alpha-quartz SiO2 (P3221), Zr on Si's site next to interstitial O, charge 0 by r2SCAN -> average Bader charge of 3 O atoms 3.0 Å from the defect center -1.61 e, Bader charge of one O atom 3.5 Å from the defect center -1.61 e, Bader charge of one Si atom 3.6 Å from the defect center 3.23 e, Bader charge of one O atom 3.7 Å from the defect center -1.61 e, Bader charge of one Si atom 3.9 Å from the defect center 3.23 e, Bader charge of one O atom 4.2 Å from the defect center -1.61 e
monoclinic hafnium(IV) oxide (P2₁/c), substitutional W impurity at the Hf site, charge -2, spin 1, about C1 symmetry, nucleus: W with 6 O at 2.03 to 2.36 Å, part of the defect and with the most spin by HSE06 (remark: transition-metal guests' couplings missed their lab check; this charge is never the stable one; much of the isotropic part may be the PAW potential's error; the PAW potential made test molecules' isotropic parts too large; the orbital term is left out, and may be large; the isotropic part lacks core polarization; in a test radical the isotropic part was over 25% off the all-electron value) -> principal ¹⁸³W hyperfine coupling constant (smallest in magnitude) -142 MHz, tungsten-183 principal hyperfine parameter (middle by magnitude) -162 MHz, largest-magnitude ¹⁸³W HFC principal component -164 MHz
H-covered Si(001)-2×1, reaction H* + H* → H2(g) (recombinative desorption; both atoms leave one Ge atom) with both atoms from the first of two neighbouring top atoms that aren't dimerised (GeH-H and GeH-H), 2.36 nm² cell by rev-vdW-DF2//r2SCAN+rVV10 (remark: r2SCAN+rVV10 missed its lab check on barriers) -> energy barrier 1.53 eV, reverse activation barrier measured from the adsorbed final state 0.64 eV
hexagonal germanium(IV) oxide, O vacancy, charge +2, atom: O with 3 Ge at 1.87 to 1.93 Å, 1.9 Å from the defect by r2SCAN ΔSCF (remark: such values missed their lab check) -> O 1s XPS chemical shift relative to the defect-free host 2.47 eV, O 1s initial-state CLS vs. defect-free bulk 2.79 eV, screening contribution to the O 1s binding-energy shift with respect to the pristine crystal -0.32 eV
the gas-phase dissociative ionization e⁻ + Ir(SiH3)(CO)4 → Ir(CO)4⁺ + SiH3 + 2 e⁻ by ωB97M-V//ωB97X-D3(BJ) (remark: not checked against measurements) -> thermodynamic energy threshold E_thr at 0 K 9.70 eV
gas-phase reaction Ni(CO)3(OH2) → Ni(CO)3 + H2O by a collision-limit estimate on PBE0-D3(BJ) (remark: not checked against measurements; at the collision or kT/h limit) -> maximum possible log10 k∞ at 200 °C, k∞ in s⁻¹ 13.0, maximum possible log10 k∞ at 300 °C, k∞ in s⁻¹ 13.1, maximum possible log10 k∞ at 400 °C, k∞ in s⁻¹ 13.1
polar orthorhombic (Pca21) ZrO₂ with Ge on 6.25% of the cation sites, cell relaxed to zero stress, single Zr₃₀Ge₂O₆₄ SQS, all units switched together via the tetragonal structure by r2SCAN+rVV10 -> average anion displacement relative to the cations 0.474 Å, anion effective charge Z_eff averaged over its displacement -1.94 e
hydrogenated amorphous carbon (a-C:H) with 36% H (modelled as C96H54), one N2 molecule by transition-state theory on r2SCAN+rVV10 (remark: not checked against measurements; the glass is a bond-switching model; for the intact gas, which may also react with the glass; uncertain by an order of magnitude or more; a real film may be far more permeable) -> log10 permeability in mol/(m s Pa) at 25 °C (dilute-gas limit, median of 5 cells) -47.0, log10 permeability in mol/(m s Pa) at 200 °C (dilute-gas limit, median of 5 cells) -35.3, log10 permeability in mol/(m s Pa) at 400 °C (dilute-gas limit, median of 5 cells) -29.2